Hf4SrN6 [Cmcm]; DFT-r2SCAN; energy spacing of the two uppermost valence bands 0.00 eV
Au2CuKS2 [C2/m]; r2SCAN+rVV10; energy spacing of the two uppermost valence bands 0.32 eV
TlPt3O4 [Fm-3m]; DFT-r2SCAN; energy spacing of the two uppermost valence bands 0.00 eV
NaTiO5As [P2_1/c]; DFT-r2SCAN; energy spacing of the two uppermost valence bands 0.00 eV
C4H4O4N2 [P21/c]; r2SCAN+rVV10; energy spacing of the two uppermost valence bands 0.00 eV
ordered BaTe0.25S0.75 [Cmmm]; r2SCAN+rVV10; energy spacing of the two uppermost valence bands 0.07 eV
Cu2TeI4 [I4/m]; r2SCAN+rVV10; energy spacing of the two uppermost valence bands 0.05 eV
Sr3Po2Se [P-3m1]; r2SCAN+rVV10; energy spacing of the two uppermost valence bands 0.00 eV